compound & space group & case & method & shortest distance between the two Ni atoms [Å] \\
\hline
Mn2NiPd9Ga2 & Cm & close pair & DFT (r2SCAN) & 2.487 \\